the gas-phase dissociative electron attachment e⁻ + YH(NEtMe)2 → Y(NEtMe)2 + H⁻
functional: ωB97M-V//ωB97X-D3(BJ)
remark: not checked against measurements
thermochemical threshold at 0 K: 2.41 eV

the gas-phase dissociative electron attachment e⁻ + P(NHMe)3 → P(NHMe)2⁻ + NHMe
functional: B2GP-PLYP-D3(BJ)//ωB97X-D3(BJ)
remark: not checked against measurements
thermochemical threshold at 0 K: 2.77 eV

gas-phase dissociative electron attachment e⁻ + La(NH2)(OEt)2 → La(NH2)(OEt)⁻ + OEt
functional: PBE0-D3(BJ)//ωB97X-D3(BJ)
remark: not checked against measurements; a structure keeps a stray imaginary mode
thermochemical threshold at 0 K: 3.89 eV

gas-phase ion-pair formation e⁻ + RuH(iPr-amd)(CO)2 → RuH(CO)2⁻ + iPr-amd⁺ (rearranged) + e⁻, iPr-amd: N,N'-diisopropylacetamidinato
functional: r2SCAN-D4//ωB97X-D3(BJ)
remark: not checked against measurements
thermochemical threshold at 0 K: 8.08 eV